First-principles data

formula	symmetry	system	theory	remark	result
TiNiSi4	C2/m, no. 12	V_Ti[0] defect, supercell size: 36 atoms, reference: pure elements	LDA	doubtful: it includes the strain energy of another functional's geometry	defect formation energy 3.02 eV
SrSn4	Cmcm, no. 63	(110) slab, 4.6-Å-thick slab	r²SCAN	-	DOS near EF (about ±0.2 eV) 0.347 states/eV per atom